Calculated properties

r2SCAN+rVV10 run on SnBi2Sb2Te7 in P-3m1, no. 164 finished: calculated energy gap between occupied and unoccupied states = 0.195 eV